Computed values

| crystal | space group | method | excess of the smallest direct bandgap over the fundamental bandgap at the DD-r2SCANH level [eV] |
|---|---|---|---|
| orthorhombic Ca2SnS4 | Pbam | DD-r²SCANH with spin-orbit coupling | 0.09 |